{"formula": "Al2LaO6Y", "sg": "R32", "case": "neutral missing Y atom (VY), 40-atom host supercell", "xc": "r²SCAN", "total spin magnetic moment of the cell [Bohr magnetons]": 3, "highest spin magnetic moment among all atomic sites [Bohr magnetons]": 0.313}
{"formula": "(001)-oriented scheelite-type O4PbW surface", "sg": "I41/a", "case": "11.9 Å thick", "xc": "rev-vdW-DF2", "conduction band minimum below the vacuum level [eV]": 4.3}
{"formula": "(110)-oriented BCa3N3 surface", "sg": "P4/mmm", "case": "7.5 Å thick", "xc": "GGA-PBE", "conduction band minimum below the vacuum level [eV]": 1.4}
{"formula": "MoSn2", "sg": "P6222", "xc": "GGA-PBE", "formation energy [eV/atom]": 0.2}
{"formula": "macedonite (O3PbTi)", "xc": "r2SCANh", "calculated band gap [eV]": 2.8}
{"formula": "(11-20)-oriented C2NbZr surface", "sg": "R-3m", "case": "4.8 Å thick", "xc": "GGA-PBE", "density of states within about 0.2 eV of the Fermi energy [states/eV per atom]": 0.533}
{"formula": "GeN4Sn2", "sg": "P21/m", "xc": "GGA-PBEsol", "modulus of rigidity (Hill average) [GPa]": 41.52, "isotropic Young's modulus in the Voigt–Reuss–Hill (VRH) scheme [GPa]": 113.0, "ν_H": 0.361, "Vickers hardness predicted by an empirical model [GPa]": 6.269, "longitudinal acoustic velocity (polycrystalline average) [km s⁻¹]": 5.763}
{"formula": "AlCdIn2Ni4Zr2", "sg": "Amm2", "xc": "GGA-PBEsol", "mean atomic volume [A^3/atom]": 16}
{"formula": "S4SnV", "sg": "P2/m", "case": "two-dimensional crystal, N = 2 layers", "xc": "DFT-LDA", "density of states within about 0.2 eV of the Fermi energy [states/eV per atom]": 0.459, "near-E_F spin polarization [%]": 35.88, "highest spin magnetic moment among all atomic sites [Bohr magnetons]": 0.530}
{"formula": "Sn4SiCGe4", "sg": "Imm2", "xc": "GGA-PBE", "remark": "doubtful: it includes the strain energy of another functional's geometry", "ΔH_mix relative to Si5CGe4 (Imm2) and Sn5CGe4 (Imm2) [meV/atom]": 77.05}
{"formula": "wurtzite SnC", "sg": "P63mc", "case": "(11-20) surface, 7.1 Å film, hydrogen-capped", "xc": "GGA-PBE", "VBM depth below vacuum [eV]": 4.8}
{"formula": "Ni", "case": "(0001) film, about 10 Å thick, with Cu for the outermost Ni", "xc": "r²SCAN", "total magnetic moment per atom [μ_B/atom]": 0.4}
{"formula": "(010)-oriented Al2NiZnZr2 surface", "sg": "C2/m", "case": "3.8 Å thick", "xc": "PET-OMat-S (machine-learned potential)", "specific surface energy [J/m^2]": 1.6}
{"formula": "Si3Ta5", "sg": "Fmmm", "case": "neutral missing Ta atom (VTa) (11-fold site), Si-rich case, periodic cell with 32 atoms", "xc": "PET-MAD-S 1.6 (machine-learned potential)", "formation energy [eV]": 2.1}
{"formula": "MgO6Zn5", "sg": "P3m1", "case": "neutral missing O atom (VO) (site 1 of 6), 36-atom host supercell", "xc": "HSE06@PBE", "calculated width of the largest electronic gap close to E_F [eV]": 2.127, "calculated electronic gap between occupied and empty levels [eV]": 2.127}
{"formula": "SnSi4C5", "sg": "Cm", "xc": "MACE-MPA-0+D3(BJ) (machine-learned potential)", "mean atomic volume [A^3/atom]": 11}
{"formula": "ZrO2", "sg": "P42/nmc", "lab value": "ZrO2 (phase not stated): formation enthalpy = -1101.3 kJ/mol (298 K)", "xc": "r2SCAN+rVV10", "remark": "doubtful: it includes the strain energy of another functional's geometry", "formation energy [eV/atom]": -3.8}
{"formula": "PbS2Ta", "sg": "P63/mmc", "case": "neutral antisite Pb on the S sublattice (PbS), 32-atom host supercell", "xc": "GGA-PBEsol", "average displacement of first-nearest-neighbor atoms away from the defect site [Å]": 0.064, "maximum displacement of a host atom from its unrelaxed position [Å]": 1.209}
{"formula": "Na4H3F", "sg": "P4/mmm", "case": "(110) surface, 12.0 Å film", "xc": "HSE06@PBE", "conduction band minimum below the vacuum level [eV]": 0.8}
{"formula": "BiLi2NbO6", "sg": "R3", "case": "neutral native Bi interstitial (Bi_i), 40-atom host supercell", "xc": "GGA-PBE", "maximum displacement of a host atom from its unrelaxed position [Å]": 3.321}
{"formula": "AlGa3N3P", "sg": "Cm", "xc": "DFT-LDA", "remark": "doubtful: it includes the strain energy of another functional's geometry", "formation energy [eV/atom]": -0.7}
{"formula": "(11-20)-oriented CdHgSe2 surface", "sg": "P3m1", "case": "8.8 Å thick", "xc": "HSE", "VBM depth below vacuum [eV]": 6.2}
{"formula": "Al2S3", "sg": "R-3c", "lab value": "Al2S3 (P61): formation enthalpy = -172.9 kcal/mol (298 K, combustion microbomb calorimetry)", "xc": "GGA-PBEsol", "formation energy [eV/atom]": -1.1}
{"formula": "(111)-oriented α-Ta surface", "case": "9.6 Å thick", "xc": "DFT-LDA", "density of states within about 0.2 eV of the Fermi energy [states/eV per atom]": 1.166}
{"formula": "(010)-oriented Ni2Pt surface", "sg": "P21/m", "case": "4.0 Å thick", "xc": "GGA-PBE", "total magnetic moment per atom [μ_B/atom]": 0.7}
{"formula": "alpha-cristobalite SiO2", "sg": "P43212", "case": "(100) surface, 7.6 Å film", "lab value": "bulk SiO2 (amorphous, fused silica): band gap = 9.0 eV (298 K)", "xc": "HSE06@PBE", "calculated band gap [eV]": 7.4}
{"formula": "CdMnTe2", "sg": "Cmmm", "case": "Bi incorporated on the Te sublattice (BiTe) (next to 4 Cd and 2 Mn), 1 in every 16 substituted", "xc": "DFT-LDA", "remark": "doubtful: it includes the strain energy of another functional's geometry", "ΔE_sub [eV]": 1.2}
{"formula": "(100)-oriented FeB-type HfSi surface", "case": "13.6 Å thick", "xc": "GGA-PBE", "remark": "doubtful: it includes the strain energy of another functional's geometry", "specific surface energy [J/m^2]": 2.5}
{"formula": "Al2GaInN4", "sg": "P-42m", "xc": "HSE06@PBE", "calculated width of the largest electronic gap close to E_F [eV]": 2.922, "calculated electronic gap between occupied and empty levels [eV]": 2.922}
{"formula": "TiMoAl4", "sg": "C2/m", "xc": "GGA-PBEsol", "density of states within about 0.4 eV of the Fermi energy [states/eV per atom]": 0.482, "modulus of rigidity (Hill average) [GPa]": 83.79, "isotropic Young's modulus in the Voigt–Reuss–Hill (VRH) scheme [GPa]": 207.7}
{"formula": "C2TiZr", "sg": "Pmmn", "xc": "GGA-PBEsol", "mean atomic volume [A^3/atom]": 11}
{"formula": "BeO2Zn", "sg": "P3m1", "xc": "optB86b-vdW", "calculated minimum direct band gap [eV]": 2.196}